Computed values

At the r²SCAN level, Ru substituting for Cu at the Σ5 (310)[001] symmetric tilt grain boundary in θ-CuAl2 (1.1 solute atoms per nm²) (remark: not checked against measurements; may include another fault beside the boundary; the solute's site lies off the boundary plane) shows a ΔE_seg, most stable site, referenced to the like site in bulk CuAl2 (negative for binding) of -0.01 eV.